Computed values

We ran optB86b-vdW on r²SCAN geometries on Ru replacing Ta (RuTa) in Ta₂C in P3̄m1, no. 164 (chemical potentials bounded by the elemental phases or spontaneous vacancy formation, competing compounds not considered) (remark: not checked against measurements) and found that its solution energy (Ta-rich, Ru from bulk Ru) is 1.63 eV and its solution energy (C-rich, Ru from bulk Ru) is 0.63 eV. We ran r²SCAN on r²SCAN+rVV10 geometries on an N atom (bonded to 2 C and Hf; accepting an H bond from O) of intact adsorbed Hf(NMe2)4 on a-HfO₂ functionalized with OH at 6.7 groups/nm² (adsorbed at a surface density of 0.84 × 10¹⁴ per cm²) (remark: one small patch, and a learned potential made the glass; at best metastable, as a reacted form is lower; a bond of the surface opens) and found that its Bader charge of N (ground state) is -1.31 e, its Bader charge of N (with the core hole, counting its charge) is -1.20 e and its adsorbate's gain of Bader electrons with the core hole (which overstates the charge transfer) is 0.13. When Al on Si's site next to N on O's site in alpha-quartz SiO2 in P3221 (charge +1, spin 1/2, about C1 symmetry, nucleus: Si with 4 O at 1.59 to 1.65 Å, 4.19 Å from the atom with the most spin) is calculated with r²SCAN on HSE06 geometries, the net spin on the atom (in its Voronoi cell) is 0.002 electrons. When the transition state for diffusion of O into the Si-terminated tetragonal MoSi2(112) surface (4.8 oxygen adatoms per square nanometer (4 per cell), all left on the surface but the most weakly bound, which is between its best surface site and its best buried site no deeper than 2.15 Å) is calculated with rev-vdW-DF2, the largest displacement of a host atom (in the cell, from all its O atoms together) is 1.27 Å and the strain energy of the host lattice (in the cell, from all its O atoms together) is 3.26 eV. We ran PBE0-D3(BJ) on the gas-phase reaction MoOBr3 + H2 → Mo(O)HBr2 + HBr and found that its magnitude of the transition state's imaginary frequency is 498 cm-1, its H-H distance in the transition state (breaking bond) is 1.631 Å, its Mo-Br distance in the transition state (breaking bond) is 2.796 Å, its Br-H distance in the transition state (forming bond) is 1.462 Å and its Mo-H distance in the transition state (forming bond) is 1.725 Å. We ran RPBE//rev-vdW-DF2 on the reaction AlH2(acac)* → AlH2* + acac* on Al-terminated θ-CuAl2(001) (acac: acetylacetonate) (remark: this method puts whole depositions too far uphill; the surface itself rearranges) and found that its reaction energy (each species adsorbed separately) is 0.10 eV. We ran a collision-limit estimate on ωB97M(2)//PBE0-D3(BJ) on the gas-phase reaction [AlCl2(NEt2)]2 → 2 AlCl2(NEt2) (remark: not checked against measurements) and found that its log10 of an upper bound on the high-pressure rate constant in s⁻¹ (200 °C) is -9.0, its log10 of an upper bound on the high-pressure rate constant in s⁻¹ (300 °C) is -3.8 and its log10 of an upper bound on the high-pressure rate constant in s⁻¹ (400 °C) is -0.2. We ran HSE06 on a vacancy–H defect pair (V_O–Hᵢ) in HfSiO₄ in I4₁/amd, no. 141 (charge -2, spin 1/2, about C1 symmetry, nucleus: Hf with 1 H at 2.02 Å and 7 O at 2.09 to 2.33 Å, 3.13 Å from the atom with the most spin) (remark: hardly checked against measurements for such a metal; the orbital term is left out, and may be large; the isotropic part lacks core polarization) and found that its isotropic ¹⁷⁷Hf hyperfine coupling a is 72.0 MHz and its axial ¹⁷⁷Hf hyperfine coupling b (A∥ = a + 2b) is 7.72 MHz. We ran r2SCAN on a Ga atom (with a share of the trapped electrons; neighbours O at 1.89, 2.01 and 2.06 Å; nearest metal Ga at 2.63 Å; 1.43 Å from the defect) at an O vacancy (charge 0; the missing O was bonded to 2 Ga and 1 Zn; nearest metals Ga at 1.4 Å, Ga at 1.5 Å, Zn at 2.1 Å, Ga at 2.8 Å and Ga at 3.7 Å) in amorphous In-Ga-Zn oxide (In:Ga:Zn = 2:1:1) (remark: such values missed their lab check; a learned potential made the glass) and found that its quadrupole coupling C_Q of ⁷¹Ga is -31.3 MHz and its field-gradient asymmetry η is 0.63. When LiIrGa₂ in Fm3̄m, no. 225 is calculated with PBEsol + Boltzmann transport (remark: the same calculation in r2SCAN missed its lab check), the electron mean free path at 295 K, as ρλ over the phonon-limited resistivity is 4.84 nm and the current-weighted electron mean free path at 295 K is 5.40 nm. When the aqueous cleavage of the Ge-Si bond of Ge(OSiH3)2(SiH3)-SiH3 (a cluster model of SiGe under its native oxide) by HF (3 additional explicit waters, etchant concentration 1 mol/L, direct mechanism with no adduct formation, alternative to the lowest-energy path located) is calculated with PBE0-D3(BJ)/SMD//B3LYP-D4 (remark: this method missed its lab check; ωB97M-V's barriers for Ge and SiGe are far above those from measured etch rates), the Gibbs energy barrier at 25 °C (largest rise from the reactants or any minimum reached first) is 154.3 kJ/mol. We ran r²SCAN+rVV10 on monoclinic (P21/c) HfO2 with Zr on 75% of the cation sites, with the dopants filling adjacent cation planes in turn, normal to the polar phase's c axis (stress-free, Zr24Hf8O64 cell) and found that its monoclinic angle is 99.2 degrees and its volume per cation site is 34.83 Å³.